We ran r2SCAN meta-GGA on ReMo2Ca2RbO12 (space group C2/c) and found that its G is 25 GPa and its Young's modulus is 66 GPa.